Computed values

DFT (LDA) run on Ru5Co3PtNi (No. 99) (remark: doubtful: it includes the strain energy of another functional's geometry) finished: formation energy = 0.14 eV per atom
DFT-PBEsol run on NaBaTiBiO6 (No. 216), -0.5% isotropic strain within the (001) plane (remark: doubtful) finished: hole mass (harmonic mean over directions) = 1.272 m_e
DFT-PBEsol run on Au2CuP (P4/mmm) finished: formation energy = 0.17 eV per atom
DFT-r2SCAN run on Rb2Ag2SnSe4 (No. 21) finished: formation energy = -0.72 eV per atom
WC run on Pd2Ni (I4/mmm), spins ferromagnetic (remark: doubtful: it includes the strain energy of another functional's geometry) finished: formation energy = 0.02 eV per atom
GFN1-xTB (tight binding) run on GeSi13 (Cm), -0.8% uniaxial strain along [010] (remark: doubtful) finished: electron effective mass = 0.35 electron masses
DFT-r2SCAN run on Lu2ScAlO6 (No. 12), -1.5% axial strain in the [010] direction finished: volume = 11.0 Å³ per atom
MGGAC run on Ba2Cu2BiAs (P-6m2), at 0.5 GPa finished: density of states within about 0.4 eV of the Fermi level = 0.174 states/eV per atom
DFT-r2SCAN run on CaPd2SiP (No. 107), +0.5% axial strain in the [100] direction finished: density of states within about 0.2 eV of the Fermi level = 0.413 states/eV per atom, energy relative to the unstrained cell = 0.162 meV/atom, uniaxial stress, positive in tension = 0.683 GPa
DFT-r2SCAN run on Mg6Zn3HgS2Te8 (Cm), -2% biaxial strain in the (100) plane finished: volume = 29.4 Å³ per atom
PBEsol+DMFT run on AgCuO2 (No. 14) finished: largest lasting moment of a d shell in the paramagnet = 0.092 μB, largest instantaneous moment of a d shell = 0.802 μB, mass enhancement of the quasiparticles = 1.113
DFT-PBEsol run on BeCu3O4 (No. 215) finished: volume = 9.8 Å³ per atom
r2SCAN+D3(BJ) run on C6H3F3 (No. 15), at p = 4.5 GPa finished: longest distance from H to its first shell of neighbours = 1.075 Å, change in volume = -18.80 %
r2SCAN+D3(BJ) run on Te3As4 (No. 166), -3% axial strain in the [0001] direction (remark: doubtful: the k-mesh, or the interpolation on it, may be too coarse) finished: density of states within about 0.4 eV of the Fermi level = 0.176 states/eV per atom
DFT-HSE06 run on fluorite-type AuIn2, ε_biax = +3% in the (110) plane, all other strains zero (remark: doubtful) finished: energy relative to the unstrained cell = 13.04 meV/atom
r2SCAN+D3(BJ) run on AuS (P63/mmc) finished: density = 10.27 g/cm³, mean distance to the nearest neighbour = 2.650 Å, lattice constant a = 3.847 Å, lattice constant c = 5.781 Å, shortest distance from Au to another atom = 2.650 Å
EAM (force field) run on CoNi3Cu4 (No. 160) (remark: without LO-TO splitting) finished: highest zone-center phonon = 304 cm⁻¹
DFT-r2SCAN run on Co4Fe3Ni (No. 115), at p = 6 GPa finished: magnetic moment = 2.00 μB per atom
DFT-r2SCAN run on ordered Zn0.5Cd0.5S0.5Se0.25Te0.25 (No. 39) (remark: doubtful) finished: hole mass (harmonic mean over directions) = 0.480 m_e
DFT-PBEsol run on CsAuC2 (No. 131) finished: volume = 29.3 Å³ per atom
mBEEF run on CsGeO6Cl (No. 149), +0.8% axial strain in the [11-20] direction finished: electron effective mass = 0.75 electron masses
sX-LDA run on MgAc2O4 (No. 139) finished: calculated band gap = 3.56 eV
DFT-r2SCAN run on GaAl3N2As2 (Cm), -1% biaxial strain in the (010) plane finished: energy relative to the unstrained cell = 2.078 meV/atom, mean in-plane stress, positive in tension = -2.088 GPa
DFT-PBEsol run on D019 Ni3In finished: elastic constant C13 = 121.4 GPa, elastic constant C33 = 317.7 GPa, elastic constant C44 = 61.08 GPa, largest spin moment on one atom = 0.180 μB, Poisson's ratio (Hill average) = 0.338, longitudinal speed of sound in a polycrystal = 5.192 km/s
MVS run on FeSn2 (No. 140), shear strain of +1.5% between the [100] and [001] directions finished: density of states within about 0.2 eV of the Fermi level = 0.510 states/eV per atom, spin polarisation near the Fermi level = -33.98 %, largest spin moment on one atom = 2.279 μB; vs measured: unstrained FeSn2 (tetragonal, I4/mcm): ordered moment = 1.6 μB (for Fe, neutron diffraction)
DFT-r2SCAN run on SrMgAg5 (No. 119), +0.5% isotropic strain within the (001) plane finished: strain normal to the (001) plane = -0.352 %
DFT-PBEsol run on Bi12HfO20 (No. 197) finished: volume = 16.0 Å³ per atom
r2SCAN+D3(BJ) run on ordered GaTe0.5Se0.5 (No. 187) finished: electron effective mass = 0.13 electron masses
DFT (LDA) run on Ti4IrRh3As4 (No. 215) finished: volume = 16.3 Å³ per atom
DFT-r2SCAN run on ordered In0.6Sc0.4N (No. 12), +2% axial strain in the [001] direction finished: hole mass (harmonic mean over directions) = 0.469 m_e, energy relative to the unstrained cell = 5.033 meV/atom, uniaxial stress, positive in tension = 6.897 GPa
SevenNet-l3i5 (machine-learned potential) run on Ca6IrO (P-31m) finished: lowest optical phonon at the zone centre (negative if imaginary) = 58.83 cm⁻¹
DFT-r2SCAN run on Ti3NbMn4 (C2/m) finished: volume = 13.3 Å³ per atom